Simulation summary

| Formula | Space group | Case | Functional | Remark | Result | experimental value |
|---|---|---|---|---|---|---|
| yttrium nickel borocarbide (YNi2B2C) | I4/mmm | (100) surface, 3.5 Å film | PBEsol | - | electronic DOS in a window of about ±0.2 eV centered on the Fermi energy 0.552 states/eV per atom | - |
| (001)-oriented TiGeSi surface | C2/c | 8.7 Å film | PBE | - | electronic DOS in a window of about ±0.2 eV centered on the Fermi energy 0.778 states/eV per atom | - |
| thallium arsenic selenide (Tl3AsSe3) | R3m | (11-20) surface, 9.7 Å film | revPBE | - | electron affinity 3.23 eV | - |
| Sc4GeTe7 | P-3m1 | Sb_Te (site 4 of 4), 1 in 21 | SevenNet-0 (machine-learned potential) | doubtful: it includes the strain energy of another functional's geometry | ΔE_sub 0.92 eV | - |
| HfZrN2I2 | R3m | two-dimensional crystal, 1 layer | PET-OMat-S (machine-learned potential) | doubtful: it includes the strain energy of another functional's geometry | formation energy per atom -1.51 eV per atom | - |
| NaHg | Cmcm | - | r2SCAN | - | electronic DOS in a window of about ±0.2 eV centered on the Fermi energy 0.378 states/eV per atom | - |
| ScInSi2O7 | C2 | V_Si (q = 0), 33-atom cell | r²SCAN+rVV10 | - | calculated widest band gap in the vicinity of the Fermi level 2.614 eV; calculated occupied-unoccupied gap 0.678 eV | - |
| HfSnS2Se2 | - | Sb substituting for Sn in a sheet, 16.7% Sb | PBEsol | - | distance between the outermost atomic planes 3.259 Å; average of the 6 shortest interatomic distances from the doping site 2.658 Å; relative change in area per atom 0.123 % | - |
| In5AlN6 | P3m1 | As substituting for N (site 4 of 6), 1 in 24 | PBE | - | cell length a 3.531 Å; c lattice constant 17.33 Å; average of the 4 shortest interatomic distances from the doping site 2.486 Å; ΔV/V (per-atom volumes) 2.807 % | - |
| Ba2SrHf3O9 | Cmmm | - | MACE-MPA-0 (machine-learned potential) | - | V/N 14.6 Å^3/atom | - |
| CdZnSnO4 | Pmc21 | N_O (site 1 of 4), 6.25% N | r²SCANh | doubtful: the k-mesh, or the interpolation on it, may be too coarse | total spin moment ms of the cell 1.004 μB | - |
| (001)-oriented RuPtGeSi surface | P21 | 9.9 Å film | PBE | - | work function Φ 4.38 eV | - |
| NbW7C8 | Fm-3m | - | PET-OMat-S (machine-learned potential) | - | formation energy per atom 0.17 eV per atom | - |
| ZrSnSe4 | - | two-dimensional crystal | LDA | - | work function Φ 5.95 eV | - |
| Ca3PbI8 | P-3m1 | - | PBE+D3(BJ) | - | ω_max(Γ) of the simulation cell 209.6 1/cm; mixing enthalpy with respect to P-3m1 PbI2 and P-3m1 CaI2 0.780 meV/atom | - |
| InGaAsSb | P3m1 | (11-20) surface, 8.7 Å film | LAK | - | ionization potential (IP) 5.10 eV | - |
| zinc telluride (ZnTe) | P6422 | (10-10) surface, 9.9 Å film | PBE | - | electron affinity 3.79 eV | ZnTe (cubic, F-43m): electron affinity = 3.5 eV |
| TiCu6Ni | Pmm2 | - | EAM (force field) | - | V/N 12.5 Å^3/atom | - |
| HfPdSi | Pnma | (010) surface, 3.9 Å film | PBEsol | - | work function Φ 4.48 eV | - |
| triiron silicide (Fe3Si) | Pm-3m | (111) surface, 8.3 Å film | PBE | - | work function Φ 4.78 eV | - |
| IrPtGeSi | Pmn21 | - | vdW-DF2 | doubtful: it includes the strain energy of another functional's geometry | formation energy per atom -0.19 eV per atom | - |
| titanium(II) sulfide (TiS) | P-6m2 | Pb_Ti, 1 in 18 | PBE | - | electronic DOS in a window of about ±0.4 eV centered on the Fermi energy 0.442 states/eV per atom | - |
| (010)-oriented orthorhombic magnesium germanium nitride surface | Pna21 | 16.6 Å film | PBEsol | - | electron affinity 3.27 eV | - |
| BiSbSeTe2 | R3m | - | PBEsol+D3 | - | formation energy per atom -0.21 eV per atom | - |
| K3BrI2 | P-3m1 | - | PBE | - | calculated lowest direct bandgap 3.792 eV | - |
| Zr2VZn3 | R-3m | - | PET-OMat-S (machine-learned potential) | - | bulk elastic modulus 97 GPa | - |
| TiMoTe4 | Pmn21 | sheet, 1 layer | r²SCAN+rVV10 | doubtful | work function Φ 5.16 eV | - |
| InAsS4 | P2/m | - | PBE | doubtful | electronic DOS in a window of about ±0.2 eV centered on the Fermi energy 0.264 states/eV per atom | - |
| InSe | Pnnm | - | PET-MAD-S 1.6 (machine-learned potential) | - | V/N 27.6 Å^3/atom | - |
| (100)-oriented C54 titanium digermanide surface | - | 3.7 Å film | PBE+rVV10L | - | calculated VBM–CBM gap 0.00 eV | bulk TiGe2 (Fddd): band gap = 0 eV (metallic, no gap) |
| orthorhombic nickel monosilicide | Pnma | - | PBEsol | doubtful: it includes the strain energy of another functional's geometry | formation energy per atom -0.58 eV per atom | formation enthalpy = -89.6 kJ/mol, or -0.464 eV/atom (298 K) |
| strontium disilicide (SrSi2) | P-3m1 | Sb_Si, 1 in 18 | PBEsol | - | electronic DOS in a window of about ±0.4 eV centered on the Fermi energy 0.263 states/eV per atom | - |